DFT results

Within DFT (PBEsol), a 4-atom Mg cluster on bare θ-TaN(0001), ending in Ta (lowest flat-lying form) is found to have a shortest Mg-Mg internuclear distance in the cluster of 3.08 angstrom, a d_min(Ta_surf) of 2.83 angstrom, a cluster charge by Bader (QTAIM) partitioning of 3.36 e, a cluster net spin magnetic moment from Hirshfeld analysis of 0.0 Bohr magnetons and an adhesion energy from a single-point free-cluster reference at the supported geometry (positive if bound) of 8.35 eV.